Computed values

LAK on r2SCAN geometries predicts that an O atom (bonded to 1 In, 1 Ga and 1 Zn; 3.59 Å from the defect) at interstitial H (charge -1; as a hydroxyl; nearest metals Ga at 2.5 Å, In at 2.6 Å, Zn at 2.8 Å, In at 3.0 Å and In at 3.1 Å) in low-density a-InGaZnO4 model with ρ = 5.24 g·cm⁻³ (remark: such values missed their lab check; a learned potential made the glass; metals trap two of the electrons, and in HSE06 such forms are almost never as stable as charge +1) has a ¹⁷O C_Q of 4.51 MHz.